Simulation summary

r²SCAN+rVV10 predicts that one Sn adatom on the H-saturated 4H-SiC(0001) surface, a single H on each topmost Si atom (remark: this method missed its lab check on metal adatoms) has an adatom binding energy relative to the free atom (negative = bound) of -0.516 eV.

DFT-PBEsol gives Mg_4 on clean β-Mo2N(001) (lowest form found, unreacted with the surface) (remark: the same calculation in r2SCAN+rVV10 missed its lab check; a larger cell may hold a lower, longer shape) an Eb = [n E_adatom/slab − E_cluster/slab − (n − 1) E_slab]/n of 0.30 eV, an E_detach (one atom to an isolated adatom) of 0.54 eV, a formation energy per atom with respect to bulk metal of -0.43 eV, a binding energy per atom relative to free atoms (positive = bound) of 2.14 eV and a dissociation energy into adsorbed 2-atom and 2-atom clusters of 0.72 eV.

one-shot HSE06 on r²SCAN+rVV10 orbitals and geometries gives a T-phase (P42/nmc) HfO2 (001) film with 6 layers of metal ions and vacuum on both sides (indexed on a 3.6 × 3.6 × 5.2 Å cell, with 4 H2O taken up on each face per 25 Å² cell) (remark: the same calculation in r2SCAN+rVV10 missed its lab check; the bare film is only metastable; it may have no barrier to the lower form; only metastable) an integral adsorption energy per H2O, starting from the uncovered film (negative for exothermic uptake) of -0.708 eV.

RPBE on r²SCAN+rVV10 geometries predicts that a polar Pca2_1 Hf0.5Zr0.5O2(001) slab between the Ti faces of two TiN(111) electrodes shorted together (8 cation planes thick, ordered alloy, rock-salt TiN strained to fit the film, abrupt single-domain model, polarization counted from cubic fluorite, with Ru in place of the metal of the electrode's first plane at its top interface, at the top electrode) (remark: the same calculation in r2SCAN+rVV10 missed its lab check; includes any change in the interface's bonding) has a ferroelectric modulation of the electron barrier height (polarisation away from minus towards the electrode) of -1.27 eV.

r²SCAN ΔSCF on r²SCAN+rVV10 geometries predicts that a surface Ti atom (bonded to 5 N, and to Cl of the adsorbate; level with the adsorbate-free surface's top heavy atom) beside reacted SiH3Cl (split into SiH3 (on N and Ti) and Cl (on Ti)) on bare TiN (100) substrate (coverage 0.86 per nm²) (remark: its lab check passed, but had no case like this; other products may be lower) has a titanium 2p3/2 core-electron binding energy shift (ΔCEBE) from the same level in the substrate of 0.19 eV, a Ti 2p3/2 CLS in the initial-state approximation, relative to the substrate peak of 0.32 eV and a final-state relaxation term in BE(Ti 2p3/2) − BE(substrate Ti 2p3/2) of -0.13 eV.

ωB97X-D3(BJ) gives the gas-phase ligand-exchange reaction WH(CH3)5 + SiH4 → WH2(CH3)4 + SiH3CH3 a reaction entropy change ΔS at 298 K and a pressure of 1 bar of 25.3 J/(mol K) and a ZPE contribution to the enthalpy of reaction of 1.8 kJ mol⁻¹.

PBEsol on HSE06 geometries predicts that an O vacancy (charge 0; 4.2 Å into the amorphous ZrO2 from the interface; nearest its centre are Zr at 1.8 Å, Zr at 1.9 Å and O at 1.9 Å) in a stack of amorphous ZrO2 on amorphous Al2O3 (remark: atoms' shifts narrowly missed their lab check; one small model of the interface; includes a wider rearrangement of the stack) has an initial-state Zr 3d BE with the defect minus that without it, for one atom 1.8 Å from the defect center of -0.35 eV, an initial-state Zr 3d BE with the defect minus that without it, for one atom 1.9 Å from the defect center of -0.59 eV, an initial-state O 1s BE with the defect minus that without it, for one atom 1.9 Å from the defect center of -0.11 eV, an initial-state O 1s BE with the defect minus that without it, for one atom 2.0 Å from the defect center of 0.09 eV, an initial-state O 1s BE with the defect minus that without it, for one atom 2.1 Å from the defect center of 0.19 eV and an initial-state Zr 3d BE with the defect minus that without it, for one atom 2.4 Å from the defect center of -0.20 eV.

HSE06 on r²SCAN+rVV10 geometries gives tetragonal (P42/nmc) Hf0.25Zr0.75O2 with La on 6.25% of the cation sites and compensating vacancies on 1.56% of the O sites (stress-free, one quasi-random Zr23Hf7La2O63 cell) (remark: the same calculation in r2SCAN+rVV10 missed its lab check) a total energy relative to the ferroelectric orthorhombic phase (Pca21) of 11.7 meV per formula unit.

rev-vdW-DF2 predicts that the reaction Al(EtCp)Cl2* → Al(EtCp)Cl* + Cl* on Al-terminated Ni2Al3(10-11) (remark: this method puts whole depositions too far uphill) has a ΔEr (each adsorbed species calculated separately) of -0.13 eV.

DFT-PBEsol predicts that perovskite BaZrO3 with 1 Zr replaced by Zn and 2 Ba by La in a supercell of 8 formula units (lowest arrangement found, stress-free, space group P1, pseudocubic axes a ≤ b ≤ c) (remark: not checked against measurements) has a lattice constant a of 4.129 Å, a unit-cell dimension b of 4.144 Å, a c of 4.148 Å, a volume per formula unit of 70.98 Å^3, an average M–X–M angle between connected octahedra of 161.8 deg and a max. cell-angle deviation from 90° of 0.1 deg.

ωB97M-V//r²SCAN+rVV10 predicts that the etch step (*C)2(*CH)CH + H2O2(g) → (*C)2CH(OH) + *CH(OH) (H2O2 breaking the C-C dimer bond) on diamond(100)-(2×1), with one H on each dimer atom (1.01 nm² cell) (remark: not checked against measurements) has a reaction energy relative to the separated reactants of -0.15 eV and a ΔE_rxn (separated reactants → product, most favourable site found) of -0.57 eV.

DFT-HSE06 gives a pair made of a substitutional iron impurity at the gallium site and a substitutional lithium impurity at the gallium site in β-gallia (charge 0, spin 5/2, on the Ga site with 4 O at a mean 1.84 Å and the Ga site with 6 O at a mean 2.00 Å, about C1 symmetry, nucleus: Fe with 6 O at 1.73 to 2.11 Å, part of the defect and with the most spin) (remark: transition-metal guests' couplings missed their lab check; the orbital term is left out, and may be large) a ⁵⁷Fe hyperfine coupling constant A1 (principal values A1, A2, A3 in order of increasing magnitude) of -10.9 MHz, a ⁵⁷Fe hyperfine principal value of intermediate magnitude of -12.0 MHz, a ⁵⁷Fe hyperfine A-tensor principal value (largest in magnitude) of -21.5 MHz and a core-electron contribution to the iron-57 contact hyperfine constant of -24.5 MHz.

PBEsol ΔSCF on r²SCAN+rVV10 geometries predicts that a surface O atom (bonded to H and 2 Zn; 0.3 Å above the adsorbate-free surface's top heavy atom) beside intact adsorbed PH3 on hydroxylated wurtzite ZnO(0001) (5.6 bridging OH/nm²) (coverage 0.92 per nm²) (remark: its lab check passed, but had no case like this; the slab has an unscreened polarization field; the slab's own field lowers the top's lines by roughly 0.2 eV against the substrate's; a bond of the surface opens) has an EB(O 1s) (adsorbate-free surface E_vac = 0, calibrated to one experimental line) of 534.54 eV and an oxygen 1s core-electron binding energy shift (ΔCEBE) from the same level in the substrate of 1.01 eV.

r²SCAN+rVV10 predicts that the reaction S-S + HBr → S-Br + H-S of one molecule with one S-S bond in GeS2 (amorphous) (at one 2.06 Å bond picked for a low transition state, with the attacked S bonded to 1 S and 1 Ge, and the leaving S to 2 S at an angle of 107° to the bond, with the molecule beside it, before it reacts) (remark: a learned potential made the glass) has an interatomic distance between the attacked and leaving sulfur atoms of 2.06 Å, a distance of the molecule's bromine atom from the attacked sulfur atom of 7.79 Å, a Br–H distance (Br from the molecule, H the transferred atom) of 1.46 Å and a distance between the leaving S and the transferred H of 6.49 Å.

DFT-r2SCAN predicts that V at the coincidence interface of Ru(0001) with β-Si3N4(0001) (one solute atom per 1.58 nm², matched at 25:3 surface cells, rotated by 30°, Si3N4 strained by 2.6% and 2.6%) (remark: this method missed its lab check; an idealized interface, with no sites tried inside the Si3N4; the fracture surfaces are metastable) has a Rice-Wang change in cleavage work per impurity atom (negative when embrittling), impurity left on the Ru side of the cleaved interface of 0.04 eV and a change in work of separation per unit area (solute on the Ru fracture surface) of 0.00 J/m2.

LAK on r²SCAN geometries gives bulk AlAs (F-43m) in which Te substitutes for 6.25% of the As (N_Te = 1.4×10²¹ cm⁻³) (periodic array of neutral dopants, at the undoped r2SCAN lattice, no spin-orbit coupling) (remark: not checked against measurements) a M_rms·V_cell for dopant scattering of electrons (q = 1.11 Å⁻¹, states 0.00 eV from Ec) of 73 eV Å³.

DFT-r2SCAN gives a freestanding 1.3 nm (110) film of Al3Sc (scandium trialuminide) (Pm-3m, No. 221) (9 atomic layers, both faces Al-terminated, with 4.2 F atoms/nm² adsorbed in an ordered layer on the top face, 300 K, current along [001], by projection on atomic spheres) a fraction of the ballistic conductance carried by the adsorbed F atoms of 1.2 %, a layer-resolved ballistic conductance fraction (layer 1 from the top, Al plane) of 5.3 %, a layer-resolved ballistic conductance fraction (layer 2 from the top, mixed Al–Sc plane) of 19.7 %, a layer-resolved ballistic conductance fraction (layer 3 from the top, Al plane) of 3.8 %, a layer-resolved ballistic conductance fraction (layer 4 from the top, mixed Al–Sc plane) of 13.4 % and a layer-resolved ballistic conductance fraction (layer 5 from the top, Al plane) of 4.9 %.

r²SCAN+rVV10 predicts that a C atom (bonded to H, 2 C and La; one of 15 alike) of intact adsorbed LaCp3 on bare Cu(111) (coverage 1.14 per nm²) (remark: at best metastable, as a reacted form is lower) has a length of the C–H bond of 1.08 Å, a length of the shortest carbon–carbon bond of 1.40 Å, a max. C-C bond distance of 1.42 Å, a length of the C–La bond of 2.94 Å and a vertical offset Δz from the highest non-H atom of the pre-adsorption surface of 3.3 Å.

ωB97X-D3(BJ) predicts that the transition structure for Mo(NH2NH)(OH)Cl3 formation by gas-phase addition of N2H4 to MoOCl3 (doublet path) has an imaginary frequency magnitude of 1744 cm-1, a total Hirshfeld charge of the reactant 1 fragment of -0.35 e and a total spin population on the atoms of the first reactant of 0.98.

DFT-HSE06 predicts that a substitutional beryllium impurity at the aluminum site in w-aluminum nitride (charge 0, spin 1/2, about C3v symmetry, nucleus: Be with 3 N at 1.72 Å, part of the defect, 2.57 Å from the atom with the most spin) has a smallest-magnitude principal ⁹Be hyperfine value of 0.12 MHz, an intermediate-magnitude principal ⁹Be hyperfine value of 1.89 MHz and a ⁹Be hyperfine tensor principal value of greatest absolute size of 1.89 MHz.

r²SCAN on HSE06 geometries gives a substitutional chromium impurity at the tin site in rutile stannic oxide (charge 0, spin 1, about D2h symmetry, nucleus: Sn with 6 O at 2.05 to 2.08 Å, 3.16 Å from the atom with the most spin, mean of 2 alike) a net spin within the atom's Voronoi cell of 0.009 electrons.

HSE06 on r²SCAN geometries gives an O atom (bonded to 3 In and 1 Ga; 3.79 Å from the defect) at interstitial H (charge -1; as a hydroxyl; nearest metals In at 2.5 Å, In at 2.7 Å, In at 2.7 Å, In at 2.7 Å and In at 2.8 Å) in amorphous indium gallium oxide with an atomic In:Ga ratio of 2:1 (remark: such values missed their lab check; a learned potential made the glass; metals trap two of the electrons, and in HSE06 such forms are almost never as stable as charge +1; includes a lasting rearrangement of the glass) a ¹⁷O quadrupolar coupling constant C_Q of -2.61 MHz.

HSE06 on r²SCAN geometries gives a Ga atom (with a share of the trapped electrons; neighbours O at 1.88, 1.95 and 2.03 Å; nearest metal Zn at 2.51 Å; 1.62 Å from the defect) at an O vacancy with one H 2.1 Å away (charge -1; as H on metal; the missing O was bonded to 1 Ga and 2 Zn; the metals nearest to the vacant site are Zn at 1.4 Å, Ga at 1.6 Å, Zn at 2.8 Å, Zn at 3.4 Å and Zn at 3.6 Å) in a-InGaZnO4 (remark: such values missed their lab check; a learned potential made the glass; metals trap two of the electrons, and in HSE06 such forms are almost never as stable as charge +1) a C_Q(⁷¹Ga) of -33.7 MHz and an electric field gradient asymmetry parameter of 0.43.

DFT-r2SCAN gives O-vacancy defect near the interface between Al2SiO5 and GaN(0001) (2.6 Å into the amorphous Al2SiO5 from interface 1, the Ga face, (0001), of GaN against Al2SiO5, at a site bonded to 2 Si) (remark: one site in one model; shallow levels aren't counted; a nearby site is lower; a lower state of another sort isn't counted; includes a wider rearrangement of the stack; a lower structure may be missing) a stable charge state q at EF = EV (GaN) of 2 e and a stable charge q at the GaN conduction-band edge Fermi level position of 0.00 e.

DFT-HSE06 gives a phosphorus antisite on the indium site in zinc-blende indium(III) phosphide (F-43m, No. 216) (charge +1, spin 1/2, about C3v symmetry, nucleus: In with 4 P at 2.54 to 2.65 Å, 4.8 Å from the atom with the most spin, mean of 6 alike) (remark: its structure isn't quite that of the measured centre; the isotropic part lacks core polarization) an isotropic part of the ¹¹⁵In hyperfine interaction of -13.4 MHz and an anisotropic ¹¹⁵In hyperfine interaction constant b (A∥ = a + 2b) of -0.88 MHz.

r²SCAN on HSE06 geometries gives a pair made of a substitutional aluminum impurity at the zirconium site and a substitutional tantalum impurity at the zirconium site in monoclinic zirconium oxide (charge -1, spin 1/2, about C1 symmetry) a total spin population on the Al atoms of 0.00 electrons, a total spin population on the O atoms of 0.25 electrons, a total spin population on the Ta atoms of 0.54 electrons and a total spin population on the Zr atoms of 0.20 electrons.

PBEsol ΔSCF on r²SCAN+rVV10 geometries gives an Al atom (in C5H12AlO; bonded to O and 2 C, and to 2 Ta of the surface) of reacted AlMe2(OiPr) (split into C5H12AlO (on Ta) and H (on Ta)) on bare Ta(110) (coverage 0.81 per nm²) (remark: not checked against measurements; other products may be lower) a core-level Al 2p3/2 binding-energy shift (relative to Al bonded to O and 2 C in gaseous AlMe2(OiPr), after adding the adsorbate-free surface's work function) of -1.62 eV.

r²SCAN+rVV10 gives a shorted capacitor of wurtzite Zn0.67Mg0.33O (0001) between Pd(111) electrodes (8 cation planes thick, ordered alloy with zigzag chains of the rarer cation, fcc Pd strained to fit the film, abrupt single-domain model, at the interface that the polarization points away from) (remark: not checked against measurements) an interface distance d from the film's terminal cations to the electrode's first atomic layer of 2.64 Å, an electrode rumpling (first atomic layer) of 0.18 Å, a σ_Bader (electrode half next to the interface) of 2.06 e/nm², an average Bader charge of the film's outermost O atoms of -1.26 e and a greatest out-of-plane protrusion of the film's O atoms past its interfacial cation layer of 0.57 Å.

r²SCAN ΔSCF on r²SCAN+rVV10 geometries gives a Zr atom (in C9H24N3Zr; bonded to 3 N, and to 2 O of the surface) of the adsorbed product of the step O-H* + Zr(NEtMe)4 → O-Zr(NEtMe)3* + HNEtMe on hydroxyl-covered hexagonal La2O3(0001) bearing 10.0 OH groups per square nanometer (coverage 0.83 per nm²) (remark: its lab check passed, but had no case like this; one of several forms of this termination; the surface is metastable, as it has a lower form; its calibration, in a metal, may not carry over; the product may have lower forms; a little less sure, as it converged slowly; less sure for a transition metal in a compound) an EB(Zr 3d5/2) (adsorbate-free surface E_vac = 0, calibrated to one experimental line) of 184.04 eV.

r²SCAN ΔSCF gives Ca on Al's site next to interstitial Cu in alpha-Al2O3 (R-3c) (charge 0, atom: Ca with 6 O at 2.06 to 2.40 Å, part of the defect) (remark: such values missed their lab check, which had only other elements) a ΔEB(Ca 2p) relative to Ca_Al (q = -1) of 0.65 eV, an initial-state Ca 2p binding-energy shift with respect to the Ca_Al defect with charge -1 of 0.74 eV and a final-state contribution to the Ca 2p core-level shift relative to Ca on the Al site in charge state -1 of -0.09 eV.

TASK predicts that indium on the hafnium site near the interface of a-HfO2 on a-In3GaZn2O8 (2.1 Å into the amorphous HfO2 from interface 2, at a site bonded to 7 O) (remark: one site in one model; involves a charge at which the stack's own anions bond to each other; the same calculation in HSE06 missed its lab check) has a Hubbard U of the defect level, U_eff, with q = 0 as the middle charge state of -0.59 eV.

HSE06 on r²SCAN geometries predicts that an In atom (bonded to 5 O; to 6 O without the defect; 3.88 Å from the defect) at interstitial H (charge +1; as a hydroxyl; nearest metals Zn at 2.5 Å, Zn at 2.5 Å, Zn at 2.7 Å, Zn at 2.7 Å and In at 2.8 Å) in amorphous indium zinc oxide with an atomic In:Zn ratio of 1:2 (remark: such values missed their lab check, which had only other elements; a learned potential made the glass) has a C_Q (e²qQ/h) of ¹¹⁵In of 227 MHz.